First-principles data

## AuSe$_{4}$S$_{2}$Cl$_{2}$ in P$\bar{1}$
r2SCAN+rVV10 results
magnetic moment per atom: 0.00 μB/atom

## TlV2(P2O7)2 in P-1
r2SCAN+U results
magnetic moment per atom: 0.14 μB/atom